compound & symmetry & case & method & remark & result \\
\hline
W$_{3}$Lu/SiO$_{2}$ interface & - & - & DFT-r2SCAN & a learned potential made the glass & unrelaxed work of separation 2.135 J/m² \\
Cl6MoRb3 & #163 & - & r2SCAN + SOC & - & orbital moments (spins along c, Cl) 0.002 μB; orbital moments (spins along [1 −1 0], Cl) 0.002 μB \\
IrZrHf$_{2}$ & Cmcm, #63 & 193Ir Mössbauer resonance & DFT-r2SCAN & - & quadrupole splitting (Ir) 5.85 mm/s; field gradient Vzz (Ir) 36.2 ×10²¹ V/m²; field gradient's asymmetry (Ir) 0.55 \\
ZnNaRb$_{2}$F$_{6}$ & Fm$\bar{3}$m, #225 & - & DFT-HSE06 & - & calculated band gap 1.0 eV \\
AgScSe$_{2}$O$_{8}$ & C2/m, #12 & - & DFT-r2SCAN & - & rms displacement at 298 K (Se, a) 0.107 Å; rms displacement at 298 K (Se, b) 0.084 Å; rms displacement at 298 K (Se, c) 0.111 Å; rms displacement at 298 K (O, a) 0.144 Å; rms displacement at 298 K (O, b) 0.132 Å; rms displacement at 298 K (O, c) 0.141 Å \\
Ga$_{4}$IrLa & Cmcm, #63 & 193Ir Mössbauer resonance & DFT-r2SCAN & - & quadrupole splitting (Ir) 1.54 mm/s; field gradient Vzz (Ir) 9.72 ×10²¹ V/m²; field gradient's asymmetry (Ir) 0.39 \\
Au$_{2}$La$_{6}$C & P2$_{1}$/c, #14 & 197Au Mössbauer resonance & DFT-r2SCAN & - & quadrupole splitting (Au) 2.06 mm/s; field gradient Vzz (Au) 19.1 ×10²¹ V/m²; field gradient's asymmetry (Au) 0.32 \\
GaN/In$_{0.125}$Al$_{0.375}$Ga$_{0.5}$N heterojunction on GaN(10$\bar{1}$0) & - & - & HSE06 + SOC & this method failed a lab check: barrier for holes & hole barrier from the first layer into the second 0.159 eV \\
IrRuCa$_{2}$O$_{6}$ & C2/m, #12 & - & DFT-r2SCAN & - & calculated band gap with spin-orbit coupling 0.28 eV \\
TiF2 & Pc & - & r2SCAN+U+rVV10 & - & mean Bader basin volume (Ti) 10.4 Å³; mean Bader basin volume (F) 12.9 Å³ \\
PdMgTeO$_{6}$ & P$\bar{3}$1c, #163 & - & r2SCAN + SOC & - & undoped carriers of each sign (900 K) 5.6e+15 per cm³ \\
Ir$_{3}$FeZr$_{2}$Si$_{4}$ & P$\bar{4}$m2, #115 & - & r2SCAN + SOC & - & magnetic anisotropy constant -6.02 MJ/m³; magnetic anisotropy energy -5.8 meV per magnetic atom \\